Simulation summary

[HSE06 on r2SCAN geometries] a-InGaZnO4 obtained at a quenching rate of 270 K ps⁻¹, O atom (bonded to 3 In and 1 Zn; 3.07 Å from the defect) at an O vacancy holding two H (charge +2; as one H on metal and a hydroxyl; the missing O was bonded to 2 In and 2 Zn; nearest metals Zn at 1.7 Å, Zn at 1.9 Å, In at 2.9 Å, In at 3.4 Å and Ga at 3.5 Å) (remark: such values missed their lab check; a learned potential made the glass; includes a lasting rearrangement of the glass): quadrupole coupling C_Q of ¹⁷O = -2.97 MHz